First-principles data

the Σ19 (32-50)[0001] symmetric tilt grain boundary in hcp Zr was studied in DFT (r2SCAN) (remark: r2SCAN puts another bulk phase lower; a lower structure may exist; may depend on the cell's size), where its radius of the largest interstitial hole, to the nearest nucleus equals 2.31 Å.
a near-interface Si dangling bond with three O neighbours in SiO₂/Si(001) (model 2) (2.6 Å into the amorphous SiO2 from interface 1, total charge 0, reaction: Si-H + HCl → Si-Cl + H2) was studied in HISS + transition-state theory with a kT/h prefactor (remark: one path at one site in one model; not checked against measurements), where its log10 of the zero-point-corrected forward rate per second (at 125 °C) equals -12.4, its log10 of the zero-point-corrected forward rate per second (at 400 °C) equals -1.8, its log10 of the zero-point-corrected reverse rate per second (at 125 °C) equals -19.3 and its log10 of the zero-point-corrected reverse rate per second (at 400 °C) equals -5.9.
gaseous Mn(CO)2 (name: dicarbonylmanganese) was studied in ωB97M-V//ωB97X-D3(BJ) (remark: a ground state's spin is unsure; spin-contaminated), where its change in the anion's energy on relaxing from the neutral's geometry equals -0.13 eV.
Within DD-PBE0 on HSE06 geometries, interstitial C in alpha-Al2O3 [R-3c] (charge +3, spin 1/2, about C1 symmetry, nucleus: O with 1 C at 1.36 Å and 3 Al at 1.91 to 2.17 Å, 1.36 Å from the atom with the most spin) (remark: a lower, rearranged state exists) is found to have an isotropic ¹⁷O hyperfine coupling a of -35.7 MHz, an axial ¹⁷O hyperfine coupling b (A∥ = a + 2b) of -15.5 MHz, a quadrupole coupling eQVzz/h of ¹⁷O of -7.62 MHz and a net spin on the atom (in its Voronoi cell) of 0.077 electrons.
Within PBE0-D3(BJ)//ωB97X-D3(BJ), the gas-phase dissociation HfCp2Br2 → HfCpBr2 + Cp (remark: not checked against measurements) is found to have a bond dissociation energy at 0 K of 3.89 eV.
The etch step (*O)Si(OH)3 + H2O(g) + NH3(g) → *OH + NH3(g) + Si(OH)4(g) (H2O breaking the last Si-O back bond, with NH3 as the proton's relay; once the site has reacted with 2 H2O) on α-cristobalite SiO₂(101) surface with 4.9 single silanols/nm² (in-plane cell area of 1.63 nm²) was studied in r²SCAN+rVV10 (remark: this method missed its lab check on barriers), where its activation barrier (from the adsorbed state) equals 1.09 eV, its transition-state energy (relative to the separated reactants) equals -0.25 eV, its reverse barrier (from an intermediate) equals 0.86 eV and its overall barrier (largest rise from any state to a later one, desorption included) equals 2.04 eV.
Tricarbonyl(trimethylenemethane)ruthenium adsorbed on a full inhibitor layer of 1,3-dimethylimidazol-2-ylidene (bound by IMe → C5H7N2* + ½ H2; 3.8 per nm²) on bare (0001) face of ruthenium (supercell area of 1.57 nm²) was studied in rev-vdW-DF2//r²SCAN+rVV10 (remark: not checked against measurements), where its molecular adsorption energy (negative if bound) equals -0.45 eV.
A N self-interstitial (Nᵢ) in β-N₄Si₃ (total magnetic moment 1 μB for q = 0 and 0 μB for q = -1, metastable configuration at q = 0) was studied in HISS (remark: such values missed their lab check), where its relaxation energy (charge 0, from the geometry of charge -1) equals 1.65 eV, its Huang Rhys factor (charge 0, from the geometry of charge -1) equals 33, its effective phonon energy (charge 0, along the 0/-1 configuration coordinate) equals 45 meV, its relaxation energy (charge -1, from the geometry of charge 0) equals 1.74 eV, its Huang Rhys factor (charge -1, from the geometry of charge 0) equals 30 and its effective phonon energy (charge -1, along the 0/-1 configuration coordinate) equals 54 meV.
Within ωB97M-V/SMD//B3LYP-D4, the aqueous cleavage of the Ge-Ge bond of Ge(GeH3)3-GeH3 (a cluster model of germanium) by water (3 further explicit waters, in pure water, an alternative to the lowest path found, direct path with no adduct) (remark: this method missed its lab check; ωB97M-V's barriers for Ge and SiGe are far above those from measured etch rates) is found to have a Gibbs energy barrier at 25 °C (largest rise from the reactants or any minimum reached first) of 199.0 kJ/mol.
Within DFT (r2SCAN), an O atom (bonded to 3 Ga; 3.51 Å from the defect) at interstitial H (charge +1; as a hydroxyl; nearest metals Ga at 2.4 Å, Zn at 2.4 Å, Ga at 2.6 Å, Ga at 3.1 Å and Ga at 3.2 Å) in amorphous Ga-Zn-O with Ga:Zn = 5:1 (remark: not checked against measurements; a learned potential made the glass; without the cell's charged background, about 0.2 eV higher per unit of positive charge; with the core hole its sign may differ) is found to have an initial-state O 1s binding-energy shift (relative to its element's mean in the defect-free film) of 0.62 eV and an initial-state O 1s binding-energy shift (relative to the same atom without the defect) of 0.09 eV.
Within r²SCAN+rVV10, cubic zinc-blende GaN with 16.7% of the cations substituted by Zn and 16.7% by Ti (zero external stress, random alloy modelled by one Ga₃₂Zn₈Ti₈N₄₈ SQS) (remark: not checked against measurements) is found to have a lattice constant a of 4.520 Å.
Within ωB97M-V//ωB97X-D3(BJ), the process SiCl₂I(g) + e⁻ → SiClI(g) + Cl⁺(g) + 2e⁻ (remark: not checked against measurements) is found to have a thermochemical threshold energy at 0 K of 15.79 eV.
The N–Li complex (N_O–Liᵢ) in baddeleyite-type HfO₂ (most stable configuration of each charge state) was studied in hybrid DFT (HSE06) (remark: not checked against measurements), where its lowest principal value of the elastic dipole (positive if it expands the crystal) (charge 0) equals -0.3 eV, its middle principal value of the elastic dipole (positive if it expands the crystal) (charge 0) equals 3.4 eV and its highest principal value of the elastic dipole (positive if it expands the crystal) (charge 0) equals 10.4 eV.
Within DFT (r2SCAN), interstitial O in amorphous In-Ga-Zn-O with an In:Ga:Zn atomic ratio of 2:3:1 (charge -1, with O bonded to Zn at 1.98 Å, In at 2.21 Å, In at 2.33 Å, In at 2.50 Å) (remark: a learned potential made the glass) is found to have a Bader charge of that O of -1.00 e.
An In atom (bonded to 5 O; 2.90 Å from the defect) at interstitial H (charge -1; as H on metal; nearest metals Zn at 1.7 Å, Zn at 1.7 Å, Zn at 2.9 Å, In at 2.9 Å and Zn at 3.1 Å) in amorphous In-Zn oxide (In:Zn = 1:3) was studied in HSE06 on r²SCAN geometries (remark: such values missed their lab check, which had only other elements; a learned potential made the glass; usually not the lowest form at this charge), where its quadrupole coupling C_Q of ¹¹⁵In equals 321 MHz.
Ge–O scission in GeH₃-OH(aq) by HF + H₃O⁺ (extra explicit H2O: 3, etchant: 1 mol/L, preassociated, mechanism: associative) was studied in LC-ωPBE-D3(BJ)/SMD//B3LYP-D4 (remark: this method missed its lab check; the change with temperature is unreliable; rough, as its top isn't a saddle), where its log10 of the Eyring rate per bond in s⁻¹ (80 °C, 1 mol/L of preassociated etchant) equals 9.1.